{"compound": "SrOBr", "space_group": "No. 12", "method": "HSE06+D3", "⟨d⟩ from the Sr site to its 4 NNs [angstrom]": 2.592}